DFT results

DFT (r2SCAN) predicts that Mo substituting for V (site 1 of 2) in Ta2NbV2N5 [P3m1] (1 in 8) has a substitution energy of 1.3 eV.

DFT-PBEsol predicts that a K substitutional on Ba (KBa) in BaFeNiP2 [Imm2] (substituted fraction x = 1/6) has an a-axis lattice constant of 3.748 Å, a unit-cell parameter b of 3.750 Å, a lattice parameter c of 12.39 Å, a mean dopant-site bond length (CN = 22) of 3.576 Å and a change in cell volume per atom of -0.303 %.

MS1 gives LaScTa2O8 [P2] a mixing enthalpy with respect to P2/c LaTaO4 and P2/c ScTaO4 of 45.34 meV/atom.

DFT-PBEsol gives a neutral Pt vacancy in FePt3 [P63/mmc] (24-atom cell) a mean density of states in a window of roughly ±0.4 eV centred on E_F of 0.974 states/eV per atom, a near-E_F spin polarization of -22.93 % and a largest local magnetic moment (spin contribution) of 3.230 μB.

DFT (r2SCAN) predicts that Rb2SrZn2Se3S [Cm] has a conduction-band effective mass of 0.27 m0.

TASK predicts that a (001) film of NaP (about 10 Å thick, with Li for the outermost Na) has an ionization potential of 3.4 eV.

hybrid DFT (HSE06) predicts that the (1 0 1) facet of AuAgIn4 [P4/mmm] (film 11.3 angstroms in thickness) has an electron work function of 4.0 eV.

r2SCAN+rVV10 predicts that Lu substituting for Sc in ScInTe3 [Cc] (1 in 6) has a substitution energy of -0.2 eV.

BEEF-vdW gives Cd3ZnSTe2Se [Pm] a bulk modulus of 38 GPa.

DFT (r2SCAN) gives As on a lattice site (As_V) in V (vanadium metal) [Im-3m] (substituted fraction x = 1/32) a substitution energy of -1.6 eV.

hybrid DFT (HSE06) predicts that a Ga substitutional on In (GaIn) (5-fold site) in Ba2Au4In3Sb [C222] (substituted fraction x = 1/9) has a mean density of states in a window of roughly ±0.4 eV centred on E_F of 0.441 states/eV per atom.

r2SCAN+rVV10 predicts that Pd substituting for Si in Co3Si [P63/mmc] (1 in 6) (remark: doubtful: the cells may be in different spin or electronic states, so their differences needn't come from the stated change) has a mean density of states in a window of roughly ±0.4 eV centred on E_F of 0.892 states/eV per atom and a M_tot per cell of 26.59 μB.

DFT (r2SCAN) gives a neutral Y antisite on the Rh site (YRh) (site 1 of 3) in Y6RuRh5 [Cmmm] (36-atom host supercell, chemical potentials taken from the elemental phases) a formation energy E_f of 3.1 eV.

r2SCAN+rVV10 predicts that the (001) surface of PbZrO3 [P21/c] (11.3 Å film) has a CBM depth below vacuum of 2.4 eV.

hybrid DFT (HSE06) predicts that a Cl substitutional on S (ClS) (site 2 of 3) in InPS3Se [P1] (substituted fraction x = 1/18) has a calculated largest energy gap near the Fermi level of 1.474 eV, a calculated electronic gap between occupied and empty levels of 1.474 eV, a M_tot per cell of 1 μB and a largest local magnetic moment (spin contribution) of 0.250 μB.

DFT-PBEsol gives MnP-type palladium monosilicide [Pnma] a mean density of states in a window of roughly ±0.4 eV centred on E_F of 0.275 states/eV per atom.

DFT (r2SCAN) gives Zr4NbC5 [R-3m] a mean density of states in a window of roughly ±0.4 eV centred on E_F of 0.213 states/eV per atom.

DFT-PBEsol predicts that a (11-20) film of Pd2AsTe (about 8 Å thick, with Se for the outermost Te) has an average nearest-neighbour interatomic distance of 2.526 Å, an out-of-plane distance between the outermost atoms of 6.114 Å and a nearest-neighbor distance between a substituted site and the rest of the film of 2.556 Å.

rVV10 gives a N substitutional on S (NS) (site 6 of 6) in TaSn4S6Se4 [P3m1] (substituted fraction x = 1/18) a substitution energy of 2.7 eV.

DFT-PBEsol predicts that the (100) surface of Hf2N2Se [Immm] (7.1 Å film) has an ionization potential of 4.1 eV.

TM gives a Na substitutional on Sr (NaSr) in Sr2Ir3Rh [R-3m] (substituted fraction x = 1/8) (remark: doubtful: it includes the strain energy of another functional's geometry) a substitution energy of 1.4 eV.

PET-OMAD-S (machine-learned potential) predicts that CdHg4Se3S2 [P1] has a cell volume per atom of 27 A^3/atom.

DFT (LDA) predicts that a neutral H interstitial (H_i) in AgAl5 [P4/mmm] (24-atom supercell) (remark: doubtful) has a mean density of states in a window of roughly ±0.4 eV centred on E_F of 0.340 states/eV per atom.

DFT (r2SCAN) predicts that the (1 0 1) facet of Ti2V2Mn [I4/mmm] (film 11.8 angstroms in thickness) has a mean density of states in a window of roughly ±0.2 eV centred on E_F of 1.153 states/eV per atom.